RPBE//rev-vdW-DF2 run on RuH2(PF3)4* fragmentation step giving RuH2(PF3)3* + PF3* on a RuAl(110) slab with an Al/Ru mixed termination (remark: only an estimate, as no saddle converged) finished: transition-state level on the energy profile, with the gas-phase reactant as zero = 0.87 eV
optB86b-vdW on r2SCAN geometries run on cubic Mo3Si (Pm-3n), silicon-site tin (SnSi), rich limits set by the pure elements or spontaneous vacancies, ignoring other compounds (remark: not checked against measurements) finished: solution energy of Sn under Mo-rich conditions, relative to bulk Sn = 0.50 eV, solution energy of Sn under Si-rich conditions, relative to bulk Sn = 1.72 eV
harmonic transition-state theory on rev-vdW-DF2 run on H2O2* → OOH* + H* on Rh(111) at an hfac precoverage of 1.3 nm⁻², 1.57 nm² cell, hfac: hexafluoroacetylacetonate (remark: this method missed its lab check on clean surfaces' barriers; an adsorbed state may be short-lived; only an estimate, as no saddle converged; may be too fast, as any rise to the separated fragments isn't counted; a reactant or product has no intact minimum) finished: log10 of the forward rate coefficient in s⁻¹ at 200 °C = 4.8, log10 of the forward rate coefficient in s⁻¹ at 300 °C = 6.0, log10 of the forward rate coefficient in s⁻¹ at 400 °C = 6.9
r2SCAN-D4/SMD//B3LYP-D4 with no outer waters run on displacement of 2 H2O from aqueous [Ti(H2O)6]³⁺ by one C5H7O2⁻ anion to form [Ti(C5H7O2)(H2O)4]²⁺, ligand, in any protonation state: acetylacetonate (remark: the same calculation in ωB97M-V/SMD missed its lab check; the method's mean absolute error on like measurements is 10.1 log units) finished: decadic logarithm of the complexation constant at 25 °C = 28.2
r2SCAN with half a core hole run on amorphous indium gallium zinc oxide with an atomic ratio of In:Ga:Zn = 3:1:1, O atom (neighbours Zn at 1.89 Å (which has 3 O), In at 2.20 Å (6 O), In at 2.23 Å (6 O), In at 2.25 Å (6 O)), defect-free, quenched sample 5, 1 eV broadening, energy scale calibrated to ZnO's measured peak (remark: not checked against measurements; a learned potential made the glass) finished: O K-edge absorption intensity at the top of peak 1 of 2 (as a cross section) = 1.60 Mb, σ_abs at O K-edge peak 2 of 2 = 1.01 Mb
DFT-HSE06 run on cubic ordered Ga0.75Al0.25P (P-43m), aluminum-site gold (AuAl), an ordered alloy, with the pure elements as reservoirs (remark: not checked against measurements) finished: E_form (E_F at midgap) = 2.87 eV, favored charge state for the Fermi level at the gap center = -1 e, defect formation energy ΔH_D,q (q = +1, E_F = E_V) = 3.03 eV, defect formation energy ΔH_D,q (q = 0, E_F = E_V) = 3.24 eV, defect formation energy ΔH_D,q (q = -1, E_F = E_V) = 4.01 eV, defect formation energy ΔH_D,q (q = -2, E_F = E_V) = 5.17 eV
RPBE on r2SCAN+rVV10 geometries run on slab of Pca2_1 Hf0.5Zr0.5O2(111) in contact on both sides with the (111) surface of short-circuited rhodium electrodes, 6 cation planes thick, ordered alloy, fcc Rh strained to fit the film, abrupt single-domain model, polarization counted from cubic fluorite, with 1/2 O added and 1/2 H added for each outermost cation at its top interface, at the bottom electrode (remark: the same calculation in r2SCAN+rVV10 missed its lab check; includes any change in the interface's bonding) finished: Φ_n(P away from electrode) − Φ_n(P toward electrode) = -0.06 eV
DFT-r2SCAN run on S-substituted GaSb (F-43m, Sb-site dopant fraction 6.25%, dopant concentration 1.1×10²¹ cm⁻³), periodic array of neutral dopants, at the undoped r2SCAN+rVV10 lattice, no spin-orbit coupling (remark: the same calculation in HSE06 missed its lab check) finished: calculated change in E_g on adding as many electrons to the undoped host in jellium = 0.000 eV
DD-r2SCAN run on monoclinic ZrO2 (P21/c), magnesium–carbon complex (MgZr–CO), in its lowest form at each charge (remark: the supercell may bias an open shell's anisotropy; not checked against measurements) finished: dE_f/dε for biaxial strain in the (001) plane, tension positive, q = 0 = 4 meV/%, slope of defect formation energy vs. axial tensile strain, uniaxial stress in the [100] direction, q = 0 = -79 meV/%
DD-PBE0 on HSE06 geometries run on GaN, vacancy–sulfur complex (VGa–SN), charge 0, spin 1, about C1 symmetry, nucleus: Ga with 4 N at 1.93 to 1.96 Å, 1.93 Å from the atom with the most spin, the lower in isotropic coupling's size of 2 such (remark: the isotropic part lacks core polarization) finished: A_iso(⁶⁹Ga) = -47.9 MHz, b(⁶⁹Ga) (axial hf term, A∥ = a + 2b) = 0.61 MHz
RPBE on rescaled r2SCAN geometries run on Nb (Im-3m), B migration by the interstitial mechanism (remark: the same calculation in r2SCAN missed its lab check on diffusivities) finished: 3D migration energy barrier E_m without zero-point correction = 0.87 eV, 3D diffusion barrier with r2SCAN zero-point correction = 0.83 eV
RPBE//r2SCAN+rVV10 run on amorphous SiO2 surface bearing 1.4 free OH groups per square nanometer, etch step (*O)3Si(OH) + HF(g) → (*O)2SiF(OH) + *OH (HF breaking the Si-O back bond, with a neighbouring group of the surface as the proton's relay), at the Si that starts bonded to O at 1.62, O at 1.64, O at 1.64 and O at 1.66 Å, whose 1.64 Å bond breaks, 1.45 nm² cell (remark: not checked against measurements; one patch of a glass that a learned potential made; one site of one small amorphous model; the surface is metastable, as it has a lower form) finished: reactant adsorption energy (negative if bound) = -0.18 eV, ΔE_rxn (separated reactants → product, best site found) = -1.68 eV
LAK on r2SCAN geometries run on low-density a-InGaZnO4 model with ρ = 5.53 g·cm⁻³, O atom (bonded to 2 In and 1 Zn; 3.62 Å from the defect) at an O vacancy (charge 0; the missing O was bonded to 2 In and 2 Ga; nearest metals Ga at 1.8 Å, In at 1.9 Å, Ga at 2.4 Å, In at 2.6 Å and Ga at 3.4 Å) (remark: such values missed their lab check; a learned potential made the glass) finished: oxygen-17 quadrupolar coupling C_Q = 4.88 MHz
RPBE run on 2H-WSe2, phosphorus–chlorine complex (PSe–ClSe), 2H polytype, at the measured lattice, charge 0, C3v symmetry, local vibrational mode: the 2nd highest of 2, 2-fold degenerate finished: harmonic vibrational frequency = 337 cm⁻¹
DFT-r2SCAN run on amorphous Ga-Zn-O with Ga:Zn = 2:1, Zn atom (bonded to 4 O; 3.32 Å from the defect) at interstitial H (charge +1; as a hydroxyl; nearest metals Ga at 2.3 Å, Zn at 2.6 Å, Zn at 2.6 Å, Ga at 3.0 Å and Zn at 3.3 Å) (remark: such values missed their lab check; a learned potential made the glass; the sign means little, as η is near 1) finished: C_Q(⁶⁷Zn) = 10.3 MHz, EFG asymmetry parameter η = 0.99
DD-r2SCAN run on AlN, zirconium–germanium complex (ZrAl–GeAl), in its lowest form at each charge (remark: not checked against measurements) finished: (0/-1) CTL above the VBM = 4.98 eV, pressure coefficient of ε(0/-1) − E_V = 8 meV/GPa, pressure coefficient of the (0/-1) transition level relative to the conduction band, as depth below the CBM = 36 meV/GPa
HISS run on cubic In2O3, hydrogen–zinc complex (H_i–Zn_In), on the In site with 6 O neighbours at a mean 2.19 Å, net spin 1 μB at charge +1 and 0 μB at charge 0, in a metastable form at charge +1 (remark: the carrier changes its orbital on the way; the host also self-traps holes; from an extrapolated curve; such barriers missed their lab check, and real ones can be far lower) finished: hole capture barrier E_b (classical, CCD, initial charge state q = 0) = 0.04 eV
r2SCAN+rVV10 with HSE06 band edges run on tetragonal ordered Ga0.5Al0.5Sb (P-4m2), molybdenum at an interstitial site (Mo_i), an ordered alloy (remark: a lower state may be missing) finished: minimum stable charge state = 0.00 e
rev-vdW-DF2 run on otherwise hydrogen-terminated Si(110) surface, band of the bend of SiH bonded to Ge and two Si (2 modes per cell) at the reacting site after the step B2H6(g) → BH3* + BH3(g) (at two bonded surface atoms (bare Ge and bare Ge)), 1.3 nm² cell (remark: not checked against measurements; the product may have lower forms) finished: infrared band strength per cell for out-of-plane polarisation = 1.0 km/mol
DD-r2SCAN run on MgO (Fm-3m), Co on Mg's site, net spin 2 μB at charge +1 and 3 μB at charge 0, in a metastable form at charge +1 (remark: a lower electronic state was found; such values missed their lab check) finished: E_rel (q = +1, from the q = 0 geometry) = 1.40 eV, mean number of phonons emitted (Huang–Rhys factor) on relaxing in charge state +1 from the charge 0 geometry = 20, effective harmonic phonon energy of the q = +1 potential energy curve in the +1/0 configuration coordinate diagram = 62 meV, E_rel (q = 0, from the q = +1 geometry) = 1.64 eV, mean number of phonons emitted (Huang–Rhys factor) on relaxing in charge state 0 from the charge +1 geometry = 24, effective harmonic phonon energy of the q = 0 potential energy curve in the +1/0 configuration coordinate diagram = 65 meV
PBEsol ΔSCF on r2SCAN+rVV10 geometries run on hydroxyl-covered β-Ga2O3(010) slab with 5.8 terminal and 5.8 bridging OH per nm² of surface, surface O atom (bonded to H, and to Sn of the adsorbate; accepting an H bond from O; 0.5 Å above the adsorbate-free surface's top heavy atom) beside the adsorbed product of the step O-Sn(NMe2)3* + H2O → O-Sn(NMe2)2(OH)* + HNMe2 (earlier: Sn(NMe2)4 binds at O-H and loses NMe2 as HNMe2), coverage 0.73 per nm² (remark: its lab check passed, but had no case like this; the product may have lower forms) finished: O 1s core ionization energy (relative to the vacuum level of the surface with no adsorbate, calibrated using one experimental peak) = 536.61 eV, O 1s binding energy shift relative to the substrate peak = 0.84 eV
r2SCAN+rVV10 run on single tantalum adatom at an A-type step, with its square microfacet, on Al(111) (remark: the adatom is metastable, as it's lower once it enters or rearranges the surface) finished: d_NN(Al) at the step foot = 2.57 Å, absolute value of the Hirshfeld magnetic moment at the step's foot = 0.00 μ_B
DFT-HSE06 run on monoclinic HfO2, vacancy–silicon complex (VO–SiHf), on the O site with 3 Hf neighbours at a mean 2.08 Å, net spin 1 μB at charge +1 and 0 μB at charge 0, in a metastable form at charge +1 (remark: one charge is never the lowest (negative U); such values missed their lab check) finished: E_rel (q = +1, from the q = 0 geometry) = 1.48 eV, mean number of phonons emitted (Huang–Rhys factor) on relaxing in charge state +1 from the charge 0 geometry = 47, effective harmonic phonon energy of the q = +1 potential energy curve in the +1/0 configuration coordinate diagram = 27 meV, E_rel (q = 0, from the q = +1 geometry) = 1.52 eV, mean number of phonons emitted (Huang–Rhys factor) on relaxing in charge state 0 from the charge +1 geometry = 41, effective harmonic phonon energy of the q = 0 potential energy curve in the +1/0 configuration coordinate diagram = 33 meV
HSE06-D3(BJ)//r2SCAN+rVV10 run on CoCl2(10-14) surface with one added formula unit of CoCl2, reaction Co* + 2 Cl* + 2 Hacac(g) → Co(acac)2(g) + 2 HCl(g) at the added Co atom (originally bonded to 4 Cl), 1.49 nm² cell (remark: r2SCAN+rVV10 missed its lab check on which materials etch; another spin state is close in energy) finished: total reaction energy per atom removed = 0.97 eV